Q: What does LDA give for the (11-20) surface plane of Zr3Ta2AlC2 (space group No. 156) (7.9 Å slab)?
A: The electron work function is 3.1 eV.

Task: estimate the PBEsol result for the (110) surface plane of Ir3Pt (space group No. 123) (9.6 Å slab).
Answer: electron work function 5.7 eV

Q: What does HSE06 give for the (10-11) surface of Cu2Sb3 (space group R-3c) (8.4 Å film)?
A: The electron work function is 4.6 eV.

Q: What does HSE06 give for the (110) surface plane of AgCuIn2Bi2 (space group No. 22) (4.8 Å slab) (remark: doubtful)?
A: The electron work function is 4.0 eV.

Q: What does r2SCAN give for the (100) surface plane of La2Sc2BiSb (space group No. 107) (4.5 Å slab)?
A: The electron work function is 3.1 eV.

Q: What does PBEsol give for a (101) film of V6Ga2C (about 9 Å thick (on the ordered crystal's own axes), with W for the outermost V)?
A: The electron work function is 4.4 eV.

Task: estimate the PBEsol result for the (100) surface of Ba2GaSnAs (space group P21/m) (7.5 Å film) (remark: doubtful).
Answer: electron work function 3.0 eV

Task: estimate the PBEsol+D3(BJ)-ATM result for the (100) surface plane of U2SbN2 (space group No. 139) (5.7 Å slab).
Answer: electron work function 3.0 eV

Q: What does HSE06 give for the (11-20) surface plane of Nb2GaC MAX phase (7.8 Å slab)?
A: The electron work function is 3.5 eV.

Task: estimate the MS-PBEl result for the (101) surface of Hf4IrAs (space group P4/mcc) (6.3 Å film) (remark: doubtful: the differences between the cells may be largely numerical noise or rounding).
Answer: electron work function 3.6 eV

Q: What does LDA give for V_Se^0 in a sheet of Sn3S4Se2 (36 atoms/cell) (remark: doubtful)?
A: The electron work function is 5.1 eV.

Task: estimate the BEEF-vdW result for the (110) surface plane of Mg3Sc4Ru (space group No. 123) (9.1 Å slab).
Answer: electron work function 3.7 eV

Q: What does HSE06 give for a (11-20) film of PtNiO2 (about 7 Å thick (on the ordered crystal's own axes), with Cr for the outermost Ni)?
A: The electron work function is 4.3 eV.

Q: What does HSE06 give for the (100) surface plane of NbW (space group No. 129) (11.3 Å slab)?
A: The electron work function is 4.7 eV.

Q: What does SCAN+rVV10 give for the (110) surface plane of Sc4CoSb (space group No. 15) (12.8 Å slab)?
A: The electron work function is 3.7 eV.

Q: What does r2SCAN give for a freestanding sheet of GeTiSe3 (space group No. 148) (1 layer thick) (remark: doubtful)?
A: The electron work function is 4.9 eV.

Task: estimate the LDA result for the (10-10) surface plane of CaCu2Si (space group No. 166) (3.5 Å slab) (remark: doubtful).
Answer: electron work function 3.5 eV

Q: What does PBEsol give for the (001) surface plane of NaRuBi2O6 (space group No. 14) (8.0 Å slab) (remark: not the ground state)?
A: The electron work function is 4.1 eV.

Task: estimate the r2SCAN result for the (100) surface plane of LaCuZnGa2 (space group No. 119) (8.5 Å slab).
Answer: electron work function 3.6 eV

Q: What does WC give for the (010) surface plane of LaRhGe (space group No. 12) (8.8 Å slab)?
A: The electron work function is 3.2 eV.

Task: estimate the PBEsol result for the (110) surface plane of Sc4Te4Se (space group No. 12) (7.5 Å slab).
Answer: electron work function 3.9 eV

Q: What does LDA give for the (100) surface of Y2Cu2O5 (space group C2/m) (17.2 Å film)?
A: The electron work function is 5.4 eV.

Q: What does r²SCAN+SOC give for the (110) surface plane of Pt2Au (space group No. 139) (4.0 Å slab)?
A: The electron work function is 5.6 eV.

Q: What does PBEsol give for the (101) surface plane of MnAl (space group No. 141) (6.6 Å slab)?
A: The electron work function is 4.1 eV.